{"formula": "KBiTe₂", "sg": "No. 166", "xc": "rev-vdW-DF2", "density [g/cm^3]": 5.69, "E_compound − E_competing phases [meV atom⁻¹]": -58}
{"formula": "ThCr2Si2-type SrCo₂P₂", "xc": "r2SCAN", "density [g/cm^3]": 5.39, "E_compound − E_competing phases [meV atom⁻¹]": -72, "cohesive energy [eV atom⁻¹]": 4.45, "DOS at EF [per eV per atom]": 0.47}
{"formula": "Ti₆CuGe", "sg": "No. 200", "xc": "r2SCAN", "density [g/cm^3]": 5.63, "E_compound − E_competing phases [meV atom⁻¹]": 39, "cohesive energy [eV atom⁻¹]": 4.74, "DOS at EF [per eV per atom]": 0.59}
{"formula": "CaLuNi", "sg": "No. 63", "xc": "r2SCAN", "density [g/cm^3]": 5.86, "E_compound − E_competing phases [meV atom⁻¹]": 51, "cohesive energy [eV atom⁻¹]": 3.94, "DOS at EF [per eV per atom]": 0.68}
{"formula": "defect chalcopyrite manganese selenogallate", "xc": "r²SCAN+rVV10", "density [g/cm^3]": 4.92, "E_compound − E_competing phases [meV atom⁻¹]": -10, "cohesive energy [eV atom⁻¹]": 3.68}
{"formula": "Tl₃LaCu₂Te₄", "sg": "No. 12", "xc": "r²SCAN+rVV10", "density [g/cm^3]": 7.32, "E_compound − E_competing phases [meV atom⁻¹]": 45, "cohesive energy [eV atom⁻¹]": 3.58}
{"formula": "CsPd2P2", "sg": "I4/mmm", "xc": "PBEsol", "density [g/cm^3]": 5.82, "DOS at EF [per eV per atom]": 0.45}
{"formula": "Heusler Pd₂TiSn", "xc": "r2SCAN", "density [g/cm^3]": 9.53, "E_compound − E_competing phases [meV atom⁻¹]": 25, "cohesive energy [eV atom⁻¹]": 4.64, "DOS at EF [per eV per atom]": 0.57}